First-principles data

Formula	Symmetry	Theory	Result
Li4MgCo3O8	C2/m	HSE06	magnitude of the largest Co magnetic moment within atomic spheres 0.98 Bohr magnetons
CuAg₅Cl₈	I4̄, No. 82	HSE06	magnitude of the largest Cu magnetic moment within atomic spheres 0.67 Bohr magnetons; magnitude of the largest Ag magnetic moment within atomic spheres 0.11 Bohr magnetons; magnitude of the largest Cl magnetic moment within atomic spheres 0.10 Bohr magnetons
copper manganite	Imma, No. 74	HSE06	magnitude of the largest Mn magnetic moment within atomic spheres 4.01 Bohr magnetons; magnitude of the largest Cu magnetic moment within atomic spheres 0.72 Bohr magnetons; magnitude of the largest O magnetic moment within atomic spheres 0.12 Bohr magnetons
Mn₂P₃O₁₂	R3̄, No. 148	HSE06	magnitude of the largest Mn magnetic moment within atomic spheres 2.64 Bohr magnetons; magnitude of the largest O magnetic moment within atomic spheres 0.18 Bohr magnetons
AmMn₂Sr₃O₈	Amm2, No. 38	HSE06	magnitude of the largest Am magnetic moment within atomic spheres 5.45 Bohr magnetons; magnitude of the largest Mn magnetic moment within atomic spheres 3.08 Bohr magnetons
TaCs₂Br₂Cl₄	I4/mmm, No. 139	HSE06	magnitude of the largest Ta magnetic moment within atomic spheres 0.56 Bohr magnetons
FeICl₅	C2/c, No. 15	HSE06	magnitude of the largest Fe magnetic moment within atomic spheres 3.89 Bohr magnetons; magnitude of the largest I magnetic moment within atomic spheres 0.32 Bohr magnetons; magnitude of the largest Cl magnetic moment within atomic spheres 0.17 Bohr magnetons
CoPbRbCl₅	C2/c, No. 15	HSE06	magnitude of the largest Co magnetic moment within atomic spheres 2.61 Bohr magnetons